First-principles data

* Al$_5$BiP$_4$ (aluminum bismuth phosphide) in No. 4: r2SCAN meta-GGA density 3.47 g/cm³, energy above competing phases 48 meV/atom, cohesive energy 3.93 eV/atom
* Al$_2$GaLiAs$_2$Se$_2$ in No. 26: AMSET (on r2SCAN's bands) mobility of electrons in the cell 161.5 cm²/(V s), mobility of holes in the cell 146.0 cm²/(V s)